When Zr4C3O in Cmmm is calculated with DFT-HSE06, the volume is 12.7 Å³/atom.

When Sr4Pd6Zn2Al7Ga in I-42m is calculated with DFT-HSE06, the volume is 20.4 Å³/atom.

When Mg substituting for Cu in θ-Al2Cu in I4/mcm (12.5% Mg) is calculated with HSEsol (remark: doubtful: the k-mesh, or the interpolation on it, may be too coarse), the density of states within about 0.4 eV of the Fermi level is 0.285 states/eV per atom.

We ran BEEF-vdW on YNiAl4Ge2 in R-3m and found that its density of states within about 0.2 eV of the Fermi level is 0.197 states/eV per atom.

When Sc2V2O7 in C2/m is calculated with DFT-r2SCAN, the largest spin moment on one atom is 0.834 μB.

When Ba3TiAl2O9 in P-3m1 is calculated with MS2 (remark: doubtful: it includes the strain energy of another functional's geometry), the energy of formation is -2.92 eV/atom.

When the (11-20) ordered PbS0.5Te0.5 surface in R3m (12.8 Å slab) is calculated with DFT-PBEsol, the surface energy is 0.30 J/m2.

When neutral antisite silicon on the germanium sublattice (site 4 of 7) in ordered Sn0.1875Ge0.4375Si0.375 in R3m (48-atom supercell, elemental reference states) is calculated with DFT (LDA) (remark: doubtful: it includes the strain energy of another functional's geometry), the defect formation energy is 0.13 eV.

When Ni substituting for Zn in CaZn in R-3m (1 in 14) is calculated with DFT-PBEsol, the density of states within about 0.4 eV of the Fermi level is 0.755 states/eV per atom.

We ran DFT-HSE06 on the (100) BeCdSe2 surface in Pna21 (13.5 Å slab) and found that its mean distance to the nearest neighbour is 2.301 Å, its distance between the film's outermost nuclei is 11.88 Å and its shortest distance between two atoms is 2.102 Å.

When a substitutional potassium impurity at the rubidium site (9-fold site) in Rb4CdP2 in R-3m (sublattice concentration 1/16) is calculated with TPSSh, the calculated widest gap near the Fermi level is 1.385 eV and the calculated gap between filled and empty levels is 1.385 eV.

When a substitutional tin impurity at the zirconium site in Hf4ZrC4N in R3m (sublattice concentration 1/4) is calculated with r2SCAN+SOC, the density of states within about 0.4 eV of the Fermi level is 0.147 states/eV per atom.

We ran r2SCAN+rVV10 on the (311) gamma′-TiCo3 surface (6.4 Å slab) (remark: doubtful) and found that its net moment is 0.85 μB/atom.

When In substituting for Ga (site 4 of 4) in Ga4Al3N7 in Cm (1 in 8) is calculated with DFT-HSE06, the calculated widest gap near the Fermi level is 3.589 eV and the calculated gap between filled and empty levels is 3.589 eV.

When the (001) CaPtGe surface in P21/c (7.0 Å slab) is calculated with HISS, the work function is 3.82 eV.

When the (010) nickel metavanadate surface in Amm2 (5.3 Å slab) is calculated with DFT-PBEsol, the largest spin moment on one atom is 1.378 μB.

We ran DFT-PBEsol on a neutral cadmium monovacancy (site 1 of 2) in ordered Mg0.5Cd0.5S in R3m (32-atom supercell, elemental reference states) (remark: doubtful) and found that its defect formation energy is 4.17 eV.

When ordered Ta1.25Nb0.75C in Cm is calculated with r2SCAN+D3(BJ)-ATM, the density of states within about 0.4 eV of the Fermi level is 0.278 states/eV per atom.

When a two-dimensional structure of BiRhBr6 in C2 (2-layer) is calculated with PET-OMat-S+D3(BJ) (machine-learned potential), the cleavage energy is 0.21 J/m2.

We ran DFT (LDA) on a neutral antimony monovacancy (6-fold site) in BiSbSTe2 in P1 (30-atom supercell, elemental reference states) (remark: doubtful: it includes the strain energy of another functional's geometry) and found that its defect formation energy is 2.19 eV.

We ran DFT-r2SCAN on a substitutional tin impurity at the germanium site in GeSi5 in Amm2 (sublattice concentration 1/12) and found that its substitution energy is 0.54 eV.

When YRhPt in C2/m is calculated with DFT-r2SCAN, the density of states within about 0.4 eV of the Fermi level is 0.702 states/eV per atom.

When a neutral magnesium monovacancy in Mg2CrCo3S8 in R-3m (28-atom supercell, elemental reference states) is calculated with PET-OMat-S (machine-learned potential) (remark: not the ground state), the defect formation energy is 2.95 eV.

We ran DFT-PBEsol on neutral interstitial neon in K3YCl6 in R-3 (30-atom supercell, elemental reference states) (remark: doubtful: the cell, or its vacuum, may be too small for this result) and found that its defect formation energy is 0.24 eV.